DFT results

HSE06 ΔSCF on r2SCAN+rVV10 geometries run on amorphous InGaZnO4 with 6.9 OH per nm², B atom (in B2H5; bonded to 4 H and B) of reacted B2H6 (split into B2H5 (on O) and H (on Ga)), coverage 0.86 per nm² (remark: not checked against measurements; one small patch, and a learned potential made the glass; the surface is metastable, as it has a lower form; other products may be lower) finished: B 1s BE shift (reference: B attached to B and 4 H in B2H6 vapor) = -2.00 eV
r2SCAN-D4/SMD//B3LYP-D4 run on hydrolytic cleavage of the silicon–nitrogen bond of the SiCN model compound Si(OH)3-NHCH3 facilitated by aqueous H3PO4, 3 additional explicit H₂O, etchant at 1 mol L⁻¹, associative reaction path (remark: this method missed its lab check; the change with temperature is unreliable; ωB97M-V's Si-N barriers are far below those from measured etch rates) finished: log10 of the per-bond transition state theory rate in s⁻¹ at 80 °C in 1 M etchant = 7.3, log10 of the per-bond transition state theory rate in s⁻¹ at 160 °C in 1 M etchant = 8.3
LDA on r2SCAN+rVV10 geometries run on freestanding Hf0.5Zr0.5O2 membrane with (111) faces and 5 cation layers, derived from the polar oIII polymorph (Pca2_1), polar axis along c, alternating Hf and Zr planes, 6 H2O adsorbed per 45 Å² surface cell on each side (remark: not checked against measurements; includes the effect of the field from its faces' net charge) finished: surface excess energy per unit area relative to the parent crystal and gaseous H2O at 0 K, averaged over both sides = -1.286 J/m², energy with respect to the bulk monoclinic (P21/c) phase and isolated H2O at 0 K = -321.0 meV per cation
rev-vdW-DF2 run on SiO2 (amorphous, surface OH: 4.1 nm⁻²), band of the Si-O stretch of OH bonded to Si (mixed with the bend of OH bonded to Si; motion of the slab's own bonds; the higher in wavenumber of 2 such; one mode per cell) at the reacting site after the step O-H* + O-HfCl3* → (O)2HfCl2* + HCl (earlier: HfCl4 binds at O-H and loses Cl as HCl), cell area 1.5 nm² (remark: such values missed their lab check in r2SCAN+rVV10; one small patch, and a learned potential made the glass; the product may have lower forms) finished: vibrational frequency in the harmonic approximation = 1001 1/cm
HSE06 ΔSCF on r2SCAN+rVV10 geometries run on gaseous tris(ethylcyclopentadienyl)yttrium (Y(EtCp)3), Y atom (bonded to 15 C), gas phase, single molecule (remark: its lab check passed, but lacked some of these elements; less sure for a transition metal in a compound) finished: core-level Y 3d5/2 binding-energy shift (relative to Y bonded to 15 C in gaseous YCp3) = -0.35 eV
HSE06 on r2SCAN+rVV10 geometries run on rock-salt GaN doped with 33.3 at.% Dy (cation basis), zero stress, one Ga32Dy16N48 special quasirandom structure (SQS) (remark: this method missed its lab check; 4f levels left out) finished: calculated band gap (counting any defect levels) = 2.32 eV
r²SCAN run on WSi2 (space group I4/mmm), C11b structure, under a constant hydrostatic pressure of 8 GPa, in tension along [001], other stresses relaxed, stress and strain counted from the hydrostatic state (remark: past the first instability in r2SCAN) finished: lateral strain ε_lat normal to the plane containing the load axis and [100] at 10% longitudinal tensile strain = -1.8 %, lateral strain ε_lat normal to the plane containing the load axis and [100] at 12.5% longitudinal tensile strain = -2.2 %, lateral strain ε_lat normal to the plane containing the load axis and [100] at 15% longitudinal tensile strain = -2.6 %, lateral strain ε_lat normal to the plane containing the load axis and [100] at 17.5% longitudinal tensile strain = -3.0 %, lateral strain ε_lat normal to the plane containing the load axis and [100] at 20% longitudinal tensile strain = -3.4 %, lateral strain ε_lat normal to the plane containing the load axis and [100] at 22.5% longitudinal tensile strain = -3.8 %
r²SCAN run on wurtzite GaN with Y on 8.33% of the cation sites, (0001) film at -1% biaxial strain, one quasi-random Ga44Y4N48 cell (remark: the same calculation in r2SCAN+rVV10 missed its lab check) finished: εxx^∞ (x ⊥ c) = 5.51, ε∞ (E ∥ c) = 5.72
r²SCAN run on lutetium monovacancy on the mixed lutetium–silicon termination of CrB-type LuSi(001), without surface reconstruction (remark: this method missed its lab check on pure metals' adatoms; a lower path may exist; this ideal face wouldn't be stable in equilibrium) finished: barrier height for migration crosswise to [100] = 2.96 eV, E_f + Em, diffusion ⊥ [100], stoichiometric, 300 °C = 4.00 eV
RPBE + transition-state theory with r2SCAN vibrations run on orthorhombic rhodium silicide Rh2Si (space group Pnma, #62), Rh on Si's site paired with one Si vacancy (remark: the same calculation in r2SCAN missed its lab check on diffusion in compounds; a lower path may exist) finished: log₁₀ of the defect's own diffusivity parallel to a (cm²/s, not multiplied by defect concentration) at 300 °C = -22.2
ωB97M-V//ωB97X-D3(BJ) run on formation of the SeF4⁺/O⁻ ion pair in electron collisions with free SeOF4 molecules (remark: not checked against measurements; unsure, as CCSD(T) disagrees) finished: thermochemical reaction threshold ΔE(0 K) = 12.66 eV
r²SCAN run on B at the coincidence interface between Ru(0001) and β-Si3N4(0001), minimum-energy site, areal solute density 1/1.58 nm⁻², commensurate 25:3 surface cells, θ = 30°, ε(Si3N4) = 2.6%, 2.6% (remark: an idealized interface, with no sites tried inside the Si3N4) finished: shortest B-N distance from the solute = 1.43 Å, Bader charge of the B solute = 0.79 e, site volume of the B solute from Voronoi tessellation = 10.9 Å³